LuFeNO (P4/mmm) | PBEsol+SOC | net spin moment: 1.0 μB per atom
triclinic C18H8B2N4O4 (P-1, no. 2) | EV93 (remark: doubtful) | harmonic average of the effective mass of holes over crystal directions: 1.240 m0
wolframite indium tantalate, ε_biax = -1% in the (010) plane | DFT-r2SCAN | maximum first-shell In–neighbour separation r_max: 2.237 Å | out-of-plane strain ε⊥ for the (010) orientation: 1.057 %
monoclinic C2 Ge3 Si1 (Cm, no. 8) | r2SCAN-L (remark: doubtful: it includes the strain energy of another functional's geometry) | E_f: 0.4 eV atom⁻¹
delta′-dititanium nitride, +2.4% [001] uniaxial strain, lateral dimensions fixed | DFT-PBEsol | density of states within about 0.2 eV of the Fermi energy: 0.398 states/eV per atom | elastic strain energy: 6.368 meV atom⁻¹ | uniaxial stress (tension positive): 7.083 GPa
rhombohedral Cd1 Pb4 Se2 Te3 (R3m, no. 160), at the lattice parameters of Hg4CdSe2Te3 | DFT-r2SCAN | me*: 0.34 m0
tetragonal Co1 Mn4 Ni4 Pt1 (P4/m, no. 83), ε_biax = +2% in the (001) plane | CHGNet 0.3.0 (machine-learned potential) (remark: not the ground state) | elastic strain energy: 0.532 meV atom⁻¹ | mean biaxial stress (tension positive): 0.108 GPa
tetragonal Ag1 Te2 Zn1 (I-42d, no. 122) | DFT-r2SCAN | density of states within about 0.2 eV of the Fermi energy: 0.647 states/eV per atom